[RPBE] B diffusion along the Σ5 (210)[001] symmetric tilt grain boundary in fcc Rh (remark: the same calculation in r2SCAN missed its lab check): energy of substitutional B above the most favourable B configuration there = 1.07 eV, energy difference between interstitial B and the most stable state of B there = 0.00 eV
[DFT (r2SCAN)] B diffusion along the Σ19 (116)[1-10] symmetric tilt grain boundary in bcc W (remark: this method missed its lab check): energy of substitutional B above the most favourable B configuration there = 1.07 eV, energy difference between interstitial B and the most stable state of B there = 0.00 eV